ZrSi2N4 (R3m)
functional: HSE06@PBE
computed band gap: 3.47 eV

NaBe2BO3F2 (R32), at 5 GPa
functional: HSE06@PBE
computed band gap: 8.91 eV

ordered Hf0.25Zr0.5Ti0.25O2 (C222), +1.6% uniaxial strain along [001]
functional: PBEsol0
computed band gap: 5.25 eV

GeSiO4 (P21), on the lattice of SnSiO4
functional: r2SCAN0
computed band gap: 7.26 eV